Within HSE06, CaCu11Si in P-1, No. 2 is found to have a density of states within about 0.4 eV of the Fermi level of 0.235 states/eV per atom.
Within PBEsol, a (10-10)-oriented film of La3CoAl3Si2 (thickness ≈ 12 Å, indices referred to the ordered cell) is found to have a density of states within about 0.2 eV of the Fermi level of 0.601 states/eV per atom.
ordered Sn3SbTe0.5Se1.5 in P-1, No. 2 was studied in r2SCAN, where its lattice constant a equals 4.309 Å, its lattice constant b equals 8.592 Å and its lattice constant c equals 9.686 Å.
Within r2SCAN+rVV10, Cd substituting for Al in AgAlSe2 in P42/m (1 in 8) is found to have a substitution energy of 2.2 eV.
CaMg2Zn9 in C2/m, No. 12 was studied in optB88-vdW (remark: doubtful: it includes the strain energy of another functional's geometry), where its energy of formation equals -0.2 eV per atom.
Within PET-MAD-S 1.6 (machine-learned potential), a S_As center (next to 3 Au and 6 Ca) in CaAuAs in P31m, No. 157 (substitution level 1/9) is found to have a substitution energy of -1.0 eV.
In2Ge2O7 in Fd-3m was studied in HISS, where its computed widest gap near the Fermi level equals 4.229 eV and its computed gap between filled and empty levels equals 4.229 eV. When In2Ge2O7 (C2/m) is measured, the band gap is 4.43 eV.
A Se_O center (next to 1 W) in wolframite-type MgWO4 in P2/c, No. 13 (substitution level 1/16) was studied in LDA, where its computed widest gap near the Fermi level equals 1.805 eV and its computed gap between filled and empty levels equals 1.805 eV. As measured, undoped MgWO4 (wolframite, P2/c) has a band gap of 4.06 eV (direct, optical absorption).
NbWRh2Ni4 in Cmmm was studied in HISS, where its density of states within about 0.4 eV of the Fermi level equals 0.632 states/eV per atom and its energy of mixing from WRhNi2 and NbRhNi2 in the P4/mmm structure equals 12.23 meV/atom.
A V_La^{×} center in LaLuO3 in R-3, No. 148 (30-site supercell) was studied in r2SCAN, where its net spin moment of the cell equals 3 μB and its largest spin moment on one atom equals 0.415 μB.
Within SG4, WCo5Al4 in P4/mmm is found to have a density of states within about 0.2 eV of the Fermi level of 0.461 states/eV per atom.
Within HSE06, the (101) facet of MgMo4Ir5 in P4/mmm, No. 123 (11.0 Å thick film) is found to have a work function of 4.3 eV.
AlBSb2 in I-42d was studied in LAK (remark: doubtful: it includes the strain energy of another functional's geometry), where its energy of mixing from AlSb and BSb in the P42/mnm structure equals 190.9 meV/atom.
Within rMS-RPBEl, a V_W^{×} center (site 1 of 2) in WIr2Rh in Amm2, No. 38 (32-atom host supercell, chemical potentials taken from the elemental phases) (remark: doubtful: it includes the strain energy of another functional's geometry) is found to have a defect formation energy of 3.1 eV.
The (100) facet of TiRhPtZn in I-4m2, No. 119 (4.0 Å thick film) was studied in AM05 (remark: doubtful: it includes the strain energy of another functional's geometry), where its surface energy equals 2.4 J/m².
Within HSE06, the (101) facet of YMnGe in P4/nmm, No. 129 (10.3 Å thick film) is found to have a computed band gap of 0.0 eV.